Calculated properties

r2SCAN+rVV10 run on hydroxyl-covered anatase TiO2(001) with a terminal OH density of 4.7 × 10¹⁴ cm⁻², Hf atom (bonded to 4 F, and to 3 O of the surface) of intact adsorbed HfF4, at a coverage of 0.78/nm² (remark: the real surface's full reconstruction is left out) finished: length of the shortest hafnium–fluorine bond = 1.90 Å, largest bonded Hf–F distance = 2.17 Å, minimum adsorbate–substrate bond length d(Hf–O) = 2.14 Å, maximum Hf–O bond distance to the substrate = 2.21 Å, vertical distance above the highest heavy atom of the adsorbate-free surface = 0.1 Å